- AgZn<sub>2</sub>WO<sub>6</sub> (space group No. 1): HSE06 magnitude of the largest Ag magnetic moment within atomic spheres 0.49 μB, magnitude of the largest O magnetic moment within atomic spheres 0.15 μB
- Sr<sub>4</sub>MgFe<sub>3</sub>O<sub>12</sub> (space group No. 229): HSE06 magnitude of the largest Fe magnetic moment within atomic spheres 3.03 μB
- CoSb<sub>2</sub>O<sub>3</sub>Cl<sub>2</sub> (space group No. 2): HSE06 magnitude of the largest Co magnetic moment within atomic spheres 2.57 μB
- RbBa<sub>2</sub>Ni<sub>2</sub>F<sub>11</sub> (space group No. 139): HSE06 magnitude of the largest Ni magnetic moment within atomic spheres 0.84 μB
- Mg<sub>3</sub>V<sub>5</sub>O<sub>4</sub>(BO<sub>3</sub>)<sub>4</sub> (space group No. 1): HSE06 magnitude of the largest V magnetic moment within atomic spheres 2.03 μB
- NaRhO(AsO<sub>4</sub>) (space group No. 15): HSE06 magnitude of the largest O magnetic moment within atomic spheres 0.12 μB
- Sr<sub>6</sub>Mn<sub>5</sub>O<sub>15</sub> (space group No. 155): HSE06 magnitude of the largest Mn magnetic moment within atomic spheres 4.16 μB
- Na<sub>2</sub>U<sub>2</sub>O<sub>5</sub>F<sub>2</sub> (space group No. 139): HSE06 magnitude of the largest U magnetic moment within atomic spheres 0.88 μB